DFT results

Q: What does rev-vdW-DF2 give for a nanosheet of ordered Sn₀.₅Ge₀.₅Se in Pmc2₁ (thickness of 2 layers)?
A: The cleaving energy is 0.5 J/m².

Q: What does LAK give for Pb₂SnS₂Se in C2?
A: The volume is 30 Å3/atom.

Q: What does DFT-LDA give for NaLaCd₄P₄(100) surface in P2/m (thickness t = 7.0 Å)?
A: The ionization potential is 4.6 eV.

Task: estimate the DFT-LDA result for a neutral Ba vacancy in BaAgAs in P63/mmc (24-atom cell, from the pure elements) (remark: doubtful: it includes the strain energy of another functional's geometry).
Answer: energy of formation 4.5 eV

Task: estimate the GGA-PBEsol result for Zr₂CO(110) surface in P4/mmm (thickness t = 9.2 Å).
Answer: D(E) averaged from about 0.2 eV below to about 0.2 eV above E_F 0.402 states/eV per atom

Q: What does MACE-MPA-0+D3(BJ) (machine-learned potential) give for MoSeTe in R3m?
A: The enthalpy of formation is -0.5 eV per atom.

Q: What does r2SCAN+D3(BJ) give for a nanosheet of ZrSSe in C2/m (layer count 1)?
A: The cleaving energy is 0.3 J/m².

Q: What does GGA-PBEsol give for Cl replacing C in TiTaC₂ in R-3m (1-in-14 replacement)?
A: The D(E) averaged from about 0.4 eV below to about 0.4 eV above E_F is 0.296 states/eV per atom.

Task: estimate the r²SCAN result for a neutral Cu interstitial defect in tungstenite (tungsten disulfide) in P6₃/mmc (supercell of 24 atoms, under tungsten-rich conditions) (remark: doubtful: it includes the strain energy of another functional's geometry).
Answer: energy of formation 1.8 eV

Task: estimate the GGA-PBEsol result for WMoIrCoCu₄ in Amm2.
Answer: enthalpy of formation 0.2 eV per atom

Task: estimate the GGA-PBEsol result for Br replacing Se (10-fold site) in Y₂Se₂HI in Pmm2 (1-in-8 replacement) (remark: doubtful).
Answer: substitutional energy 0.6 eV

Task: estimate the GGA-PBEsol result for neutral Ga on the P site (site 3 of 5) in Ga₆P₅As in P3m1 (36-site supercell, all Δμ = 0 relative to the elemental phases) (remark: doubtful).
Answer: energy of formation 2.5 eV

Task: estimate the HSE06@PBE result for a sheet of HfPtS2Se2 in Pm (1 layer).
Answer: calculated band gap 1.2 eV

Task: estimate the PET-MAD-S 1.6 (machine-learned potential) result for a neutral native In interstitial in InGa₂As₃ in P3m1 (24-site supercell, all Δμ = 0 relative to the elemental phases).
Answer: energy of formation 2.6 eV

Q: What does MACE-MPA-0 (machine-learned potential) give for Ca₄Hf₃ZrS₁₂ in Pm?
A: The shear sound speed (polycrystalline) is 2.430 km/s and the Debye temperature Θ_D from the average sound velocity is 289.0 K.

Task: estimate the PBE0@PBE result for Ga replacing In in a sheet of InSe (indium monoselenide) (1-in-16 replacement).
Answer: conduction band minimum below the vacuum level 3.1 eV

Task: estimate the GGA-PBE result for a (100)-oriented surface of ZrSiS (zirconium silicon sulfide) in P4/nmm (thickness t = 7.0 Å) (remark: doubtful).
Answer: electron work function 4.9 eV

Q: What does GGA-PBEsol give for a (001) slab of NiGe (nickel germanide) (about 9 Å thick, with silicon in place of the outermost germanium)?
A: The electron work function is 4.4 eV.

Q: What does DFT-LDA give for a nanosheet of NbSSe in P6₃mc (layer count 1) (remark: doubtful: it includes the strain energy of another functional's geometry)?
A: The enthalpy of formation is -1.0 eV per atom.

Task: estimate the GGA-PBE result for TiVO₄(100) surface in Pmn2₁ (thickness t = 7.3 Å).
Answer: average nearest-neighbor distance 1.781 Å, film thickness (nucleus to nucleus) 5.918 Å and shortest nearest-neighbor distance 1.670 Å

Task: estimate the PBE+D3(BJ) result for HfPtSSe₃ in Pm.
Answer: cell length a 5.765 Å, b-axis lattice constant 3.682 Å and lattice parameter c 6.041 Å

Q: What does MEAM (force field) give for the (111) surface of L12 Fe3Ni in Pm-3m (6.0 Å film)?
A: The E_surf is 2.0 J/m².

Task: estimate the r2SCAN+SOC result for NbW₂MoS₈ in Pmm2.
Answer: D(E) averaged from about 0.4 eV below to about 0.4 eV above E_F 0.209 states/eV per atom

Task: estimate the rev-vdW-DF2 result for a neutral Ti vacancy (site 1 of 2) in HfTi4N5 in C2/m (30-atom cell).
Answer: D(E) averaged from about 0.4 eV below to about 0.4 eV above E_F 0.309 states/eV per atom